DFT results

Crystal	Symmetry	Method	Remark	Result
C15H12Br2O	Cc	r²SCAN+rVV10	-	electron density of states mass 7.2 m_e; effective density of conduction states at 300 K 4.9e+20 per cm³; distance to the next conduction band 0.04 eV; hole mass 14 m_e; hole density of states mass 12 m_e; effective density of valence states at 300 K 1.1e+21 per cm³
CdBa3Si2O8	P-3m1	r²SCAN + SOC	-	valence spin splitting 0.00 meV; valence spin splitting coefficient α 0.00 eV Å; conduction spin splitting 0.00 meV; conduction spin splitting coefficient α 0.00 eV Å
MoVSrO6	P1	r²SCAN+U	-	nearest neighbours (V–O) 1.73 Å; nearest neighbours (Mo–O) 1.82 Å; nearest neighbours (Sr–O) 2.49 Å
YBa2CsI8	P2/m	r²SCAN+rVV10	-	volume 51 Å³/atom
Zn3(HPO4)(SeO3)2·H2O	P-1	r2SCAN	-	mean electron effective mass 3.00 m_e
PtY2Si2	P4/mbm	r2SCAN	-	plasma frequency 1.72 eV; rms Fermi velocity 2.56 ×10⁵ m/s; resistivity times mean free path 48.0 ×10⁻¹⁶ Ω m²; lowest plasma frequency 1.61 eV; highest plasma frequency 1.91 eV; resistivity times mean free path along best axis 40.9 ×10⁻¹⁶ Ω m²
PdRuLa2	P4/mmm	r2SCAN	-	unscreened plasma energy of free electrons 3.29 eV; least unscreened plasma energy over polarisations 3.22 eV; lowest plasmon 11.06 eV; sunlight absorbed by an opaque piece 41 %; daylight through a 10 nm film 20 %; width of hyperbolic range 0.00 eV
SnBaAsO	P6_3mc	r²SCAN+rVV10	-	states at the Fermi level per eV per atom of its element (Ba 5d) 0.097; states at the Fermi level per eV per atom of its element (Sn 5s) 0.22; states at the Fermi level per eV per atom of its element (Sn 5p) 0.27; states at the Fermi level per eV per atom of its element (As 4s) 0.10; states at the Fermi level per eV per atom of its element (As 4p) 0.36; states at the Fermi level per eV per atom of its element (O 2p) 0.054
Zn4Ir3	P6_3/m	r2SCAN	-	mean Bader charge (Ir) -0.57 e; mean Bader charge (Zn) 0.43 e
CuYSrTeS2	Cmcm	r²SCAN+rVV10 shifted to the HSE06 gap	-	calculated onset above band gap 1.18 eV; onset of direct absorption at 10 per μm 3.25 eV; direct absorption at 589 nm 0.55 per μm; efficiency of an ideal solar cell 0.5 μm thick by direct absorption 11.4 %
Al2Ga7Y3	Cmmm	r2SCAN	metallic, and in good metals electrons carry most of the heat	bulk over shear modulus 1.69; longitudinal sound speed 4.91 km/s; transverse sound speed 2.82 km/s; mean sound speed 3.13 km/s; Debye temperature 346 K; minimum lattice thermal conductivity 0.81 W/(m K)
NpCdCsTe3	Cmcm	r²SCAN+rVV10 shifted to the HSE06 gap	-	calculated onset above band gap 0.10 eV; onset of direct absorption at 10 per μm 2.82 eV; direct absorption at 589 nm 9.6 per μm; efficiency of an ideal solar cell 0.5 μm thick by direct absorption 24.6 %
HfPbRa2O6	Fm-3m	r2SCAN	-	volume 16 Å³/atom
ZrBa3S5	I4/mcm	r²SCAN+rVV10 shifted to the HSE06 gap	-	refractive index at long wavelengths 2.33; electronic permittivity 5.43; refractive index at 589 nm 2.49; birefringence at long wavelengths 0.038; birefringence at 589 nm 0.055; onset of direct absorption at 1 per μm 2.87 eV
Ca2YAg2	P4/mbm	r2SCAN	-	plasma frequency 2.58 eV; rms Fermi velocity 3.67 ×10⁵ m/s; resistivity times mean free path 30.0 ×10⁻¹⁶ Ω m²; lowest plasma frequency 2.07 eV; highest plasma frequency 3.37 eV; resistivity times mean free path along best axis 19.3 ×10⁻¹⁶ Ω m²
SnCuY2	Amm2	r2SCAN	-	permittivity at 633 nm (ε1) -2.4; permittivity at 633 nm (ε2) 16